rhenium at the Σ5 (210)[001] symmetric tilt grain boundary in bcc molybdenum, one solute atom per 0.89 nm² by r²SCAN (remark: not checked against measurements) → FS segregation energy with the solute staying at the site exposed by cleavage, substitutional site in bulk Mo as zero (negative = bound) 0.00 eV
Cl at the Mo(110)/TiN(111) coincidence interface with N-terminated TiN, one solute atom per 0.98 nm², matched at 14:13 surface cells, rotated by 0.8°, TiN strained by 0.2% and -2.7% by r²SCAN (remark: not checked against measurements; an idealized interface, with no sites tried inside the TiN; the fracture surfaces are metastable) → surface segregation energy, substitutional solute in bulk Mo to the Mo fracture surface, negative if bound -6.79 eV